Calculated properties

We ran PBE on Ge2SiN4 (Pm) and found that its calculated maximum gap around the Fermi energy is 2.663 eV and its calculated occupied-unoccupied gap is 2.663 eV.
We ran SCAN on Li-site Mn (site 1 of 2) in rhombohedral lithium tantalum niobium oxide (Li2TaNbO6) (No. 146) (1 of 8 replaced) (remark: doubtful: the moment doesn't fit the electron count, so bands are partly filled on this k-mesh) and found that its total magnetic moment per cell is 5.259 μ_B and its max. atomic spin moment ms is 4.464 μ_B.
We ran PBEsol on CdZn2O3 (R3) and found that its E_form is -1.3 eV per atom.
We ran PBEsol on a neutral Ga monovacancy in rhombohedral GaInPSb (No. 160) (28-atom cell, chemical potentials of the pure elements) and found that its ΔEf is 0.6 eV.
When monoclinic Al2AsP (No. 8) is calculated with PET-MAD-S 1.6 (machine-learned potential), the volume per atom is 22 Å³/atom.
When a (001)-oriented slab of manganese boride (MnB) (≈8-Å-thick layer) is calculated with r2SCAN, the near-Fermi-level density of states (DOS, window half-width ≈ 0.2 eV) is 0.473 states/eV per atom, the spin polarisation near the Fermi level is -18.85 % and the max. atomic spin moment ms is 3.312 μ_B.
When Pb substituting for Sb (5-fold site) in SrCu2Sb2 (Cmme) (1 in 12) is calculated with r2SCAN, the lattice parameter along the a axis is 6.461 Å, the lattice constant b is 6.505 Å, the lattice parameter c is 10.72 Å, the average distance from the dopant site to its 5 nearest neighbors is 2.731 Å and the per-atom volume change ΔV/V0 is 0.455 %.
When a two-dimensional crystal of monoclinic GeSSeSn (No. 6) (2-layer-thick film) is calculated with LDA, the calculated direct band gap is 0.998 eV.
We ran LAK on trigonal C3Si2Ta (No. 156) and found that its near-Fermi-level density of states (DOS, window half-width ≈ 0.4 eV) is 0.177 states/eV per atom.
We ran PBEsol on a neutral As-on-Ga antisite in GaAl2P2As (P3m1) (24-atom cell, from the pure elements) (remark: doubtful) and found that its ΔEf is 2.0 eV.
We ran PBEsol on a neutral As monovacancy (site 1 of 2) in rhombohedral As2In4NP (No. 160) (32-atom cell, chemical potentials of the pure elements) and found that its ΔEf is 1.6 eV.
When O substituting for N (next to 3 Mo and 3 W) in WMo3N4 (P-6m2) (25% O) is calculated with revPBE, the near-Fermi-level density of states (DOS, window half-width ≈ 0.4 eV) is 0.476 states/eV per atom.
We ran LDA on monoclinic Bi2S5Sb6SeTe6 (No. 6) and found that its E_form is -0.2 eV per atom.
We ran WC on the (111) face of awaruite (FeNi3) (film 10.2 angstroms in thickness) and found that its magnetic moment per atom is 1.2 Bohr magnetons per atom.
We ran PBEsol on monoclinic AlAs3In4P2 (No. 5) and found that its volume per atom is 26 Å³/atom.
We ran optB88-vdW on a neutral Mo vacancy in MoSSe (Pnma) (24-atom cell, from the pure elements) (remark: doubtful: it includes the strain energy of another functional's geometry) and found that its ΔEf is 5.2 eV.
We ran PBEsol on the (100) surface of SiC (C2/m) (14.9 Å film) and found that its E_vac − E_VBM is 4.1 eV. As measured, SiC (phase not stated) has an ionisation energy of 6.5 eV (approximate value).
We ran PBEsol on orthorhombic CHfN3Zr3 (No. 38) and found that its near-Fermi-level density of states (DOS, window half-width ≈ 0.4 eV) is 0.276 states/eV per atom.
We ran revPBE on the (11-20) face of greenockite (CdS) (film 8.4 angstroms in thickness) and found that its CBM depth below vacuum is 4.2 eV. Experimentally, CdS (P63mc) has an electron affinity of 4.5 eV.
We ran r²SCAN+rVV10 on a two-dimensional crystal of 2H-Te2W (4-layer-thick film) and found that its cleavage energy Ecl is 0.4 J m-2.
We ran r2SCAN on a neutral Li interstitial in In2AlGaS6 (R3) (30-atom cell, from the pure elements) (remark: doubtful: it includes the strain energy of another functional's geometry) and found that its ΔEf is -0.7 eV.
When the (010) surface of TiTaCoAl3 (Amm2) (5.5 Å film) is calculated with MACE-MPA-0 (machine-learned potential), the surface formation energy is 1.9 J m-2.
We ran PW91 on L12 MnNi3(111) (film 6.1 angstroms in thickness) and found that its magnetic moment per atom is 1.4 Bohr magnetons per atom.
We ran PET-OMat-S (machine-learned potential) on L12 Pd3Pt and found that its E_form is 0.0 eV per atom.